Computed values

With DFT-r2SCAN, we obtain for Cd3Ga3Bi3SeS2 (space group Cm) a mean distance between the bismuth site and the 4 closest atoms of 2.741 Å. Calculations on indium aluminum bismuth antimonide (InAl4BiSb4) (space group Cm) with DFT-HSE06 yield a mean distance between the bismuth site and the 4 closest atoms of 2.742 Å. With DFT-r2SCAN, we obtain for ruthenium bismuth selenide (RuBiSe) (space group P2_1/c) a mean distance between the bismuth site and the 4 closest atoms of 2.776 Å.